First-principles data

We ran ωB97M-V//r2SCAN+rVV10 on the reaction O-H* + Hf(NEtMe)4 → O-Hf(NEtMe)3* + HNEtMe (Hf(NEtMe)4 = tetrakis(ethylmethylamido)hafnium) on β-Si3N4(0001) surface terminated with 6.0 OH nm⁻² and 6.0 NH nm⁻² (1.50 nm² cell) (remark: not checked against measurements; the slab has a lower form) and found that its reaction energy (from the separated reactants to the adsorbed products) is -1.98 eV, its reaction energy (from the separated reactants to the separated products) is -1.71 eV and its desorption energy of the gaseous product is 0.27 eV.

When NbIr (P4/mmm) (r2SCAN structure) is calculated with LAK (remark: the lattice has imaginary phonons at 295 K in one or more functionals), the product ρλ of resistivity and mean free path (constant mean free path, along a) is 5.79 ×10⁻¹⁶ Ω m², the product ρλ of resistivity and mean free path (constant mean free path, along c) is 6.38 ×10⁻¹⁶ Ω m² and the product ρλ of resistivity and mean free path (constant mean free path, from the conductivity's mean over directions) is 5.98 ×10⁻¹⁶ Ω m².

When a surface O atom (bonded to Ti; accepting an H bond from N, accepting an H bond from O; 0.2 Å below the adsorbate-free surface's top heavy atom) beside reacted SiMe2(NMe2)2 (turned into C6H19N2Si (with H from the slab, with no bond to the surface)) on hydroxylated anatase TiO2(001), with 4.7 terminal OH per nm² (coverage 0.78 per nm²) is calculated with PBEsol ΔSCF on r2SCAN+rVV10 geometries (remark: its lab check passed, but had no case like this; the real surface's full reconstruction is left out; other products may be lower), the core-level O 1s binding energy (from the vacuum level of the adsorbate-free surface, calibrated to one measured line) is 535.34 eV and the core-level O 1s binding-energy shift (relative to the substrate's own line) is -0.34 eV.

When NH2 adsorbed on Mo(110) precovered with 12.5 NH per nm² (1.12 nm² cell) is calculated with r2SCAN+rVV10//rev-vdW-DF2 (remark: the same calculation in rev-vdW-DF2 missed its lab check on clean surfaces), the formation energy (against NH3(g) and H2(g)) is -0.67 eV and the change in adsorption energy from the clean surface (positive if weaker) is 0.63 eV.

We ran DLPNO-CCSD(T)/CBS//B3LYP-D4 plus ωB97M-V/SMD solvation on the H3O⁺-promoted hydrolysis of the Si–N bond of the Si3N4 model cluster Si(OH)3-NH2 in water (4 further explicit waters, etchant at 1 mol/L, associative path) (remark: this method missed its lab check; in ωB97M-V/SMD it lies below a neighboring minimum, so is no barrier from that side) and found that its Gibbs energy of the second transition state relative to the separated reactants (H transfer, 25 °C) is -11.2 kJ/mol.

We ran r2SCAN+rVV10 on a vacuum-separated Hf0.5Zr0.5O2 (110) slab containing 4 cation planes and constructed from the tetragonal structure (space group P42/nmc) (indexed on a 3.6 × 3.6 × 5.2 Å cell, Hf and Zr in alternate planes, with 2 H2O taken up on each face per 26 Å² cell) (remark: not checked against measurements; sensitive to the arrangement of H) and found that its magnitude of the difference between its faces' vacuum levels is 0.00 eV.

We ran DD-RSH-CAM on a calcium substitutional on yttrium (Ca_Y) in cubic Y2O3 (on the 8a site with 6 O neighbours at a mean 2.28 Å) (remark: a lower state may be missing; a further charge may be stable; this method missed its lab check) and found that its highest stable charge is 2 e and its lowest stable charge is -1 e.

We ran r2SCAN ΔSCF on r2SCAN+rVV10 geometries on an O atom (bonded to H and O; donating an H bond to O) of intact adsorbed H2O2 on hydroxylated monoclinic HfO2(-111), with 2.3 terminal OH and 2.3 bridging OH per nm² (coverage 0.76 per nm²) (remark: not checked against measurements) and found that its initial-state part of the O 1s shift (relative to O bonded to H and O in gaseous H2O2) is -0.14 eV.

We ran r2SCAN+rVV10 on CO on clean α-MoO3(010) (coverage 0.77 per nm², intact) (remark: electrons probably enter the slab's conduction band, so it's sensitive to the cell and method; at best metastable, as a reacted form is lower in r2SCAN+rVV10; a bond of the surface opens) and found that its shortest bond from adsorbate C to surface O is 1.19 Å and its largest change in C-O bond length on adsorption is 0.012 Å.

We ran r2SCAN ΔSCF on r2SCAN+rVV10 geometries on a surface In atom (bonded to 3 P, and to N of the adsorbate; 0.1 Å below the adsorbate-free surface's top heavy atom; one of 2 alike) beside the adsorbed product of the step Hf(NMe2)4 → Hf(NMe2)3* + NMe2* on bare InP(110) surface (coverage 0.68 per nm²) (remark: its lab check passed, but had no case like this; its calibration, in a metal, may not carry over; the product may have lower forms) and found that its core-level In 3d5/2 binding energy (from the vacuum level of the adsorbate-free surface, calibrated to one measured line) is 448.94 eV.

When an O atom (bonded to 4 In at 2.08 to 2.23 Å) in amorphous InGaO_x (In/Ga = 1/1) (defect-free, quenched sample 1) is calculated with HSE06 on r2SCAN geometries (remark: such values missed their lab check; a learned potential made the glass), the quadrupole coupling C_Q of ¹⁷O is 1.53 MHz.

We ran r²SCAN on polar orthorhombic (Pca21) HfO2 with Ce on 6.25% of the cation sites ((001) film at -3% biaxial strain, one quasi-random Hf30Ce2O64 cell, single domain, axis 1 the long one and 3 along the polarization as counted from fluorite) (remark: not checked against measurements) and found that its elastic constant C11 is 477 GPa, its elastic constant C22 is 418 GPa, its elastic constant C33 is 447 GPa, its elastic constant C23 is 168 GPa, its elastic constant C13 is 154 GPa and its elastic constant C12 is 218 GPa.

We ran ωB97X-D3(BJ) on gaseous ZrF2Cl (name: chlorodifluorozirconium) and found that its Hirshfeld charge on the Zr atom is 0.77 e, its Hirshfeld charge on each F atom is -0.28 e, its Hirshfeld charge on the Cl atom is -0.22 e, its Hirshfeld spin population on the Zr atom is 0.97, its Hirshfeld spin population on each F atom is 0.01 and its Hirshfeld spin population on the Cl atom is 0.01.

We ran r²SCAN on interstitial H (charge 0; as H on metal; nearest metals Zn at 1.8 Å, Zn at 1.8 Å, Ga at 3.1 Å, In at 3.1 Å and Zn at 3.2 Å) in amorphous In-Ga-Zn oxide (In:Ga:Zn = 1:1:4) (remark: not checked against measurements; a learned potential made the glass; the structure isn't a minimum in HSE06; this form is never the stable one in HSE06) and found that its standard deviation of the whole ESR pattern from In, Ga and H hyperfine splittings is 13.4 mT, its standard deviation of the whole ESR pattern from In, Ga and H hyperfine splittings (without the nucleus that adds most) is 5.5 mT and its participation ratio of the spin (as a share of a cell of about 160 atoms) is 0.047.

When the reaction MoI4* + SiCl3* → MoI3* + SiCl3I* on Si-terminated hexagonal MoSi2(10-11) is calculated with harmonic transition-state theory on r2SCAN+rVV10//rev-vdW-DF2 (remark: the same calculation in rev-vdW-DF2 missed its lab check on barriers; the surface itself rearranges; close to its periodic image, so may depend on the cell's size; only an estimate, as no saddle converged; further bonds break past the saddle), the log10 of the forward rate constant in s⁻¹ (200 °C, per site at unit coverages) is 6.0, the log10 of the forward rate constant in s⁻¹ (300 °C, per site at unit coverages) is 7.2, the log10 of the forward rate constant in s⁻¹ (400 °C, per site at unit coverages) is 8.0 and the log10 of the backward rate constant in s⁻¹ (300 °C, per site at unit coverages) is 10.9.

When a near-interface Si dangling bond with two O and one Si back-bonds at SiO2 on Si(001) (model 2) (0.9 Å into the amorphous SiO2 from interface 1) is calculated with HSE06 (remark: one site in one model; one charge is only metastable; the defect moves or rebonds away from this site; a nearby site is lower; a lower state of another sort isn't counted; this method missed its lab check; includes rebonding), the vertical level above valence band of Si (charge +1 to 0) is 0.31 eV, the vertical level above valence band of Si (charge 0 to +1) is -0.26 eV and the mass-weighted displacement ΔQ between the charge states (+1/0) is 10.4 amu^½ Å.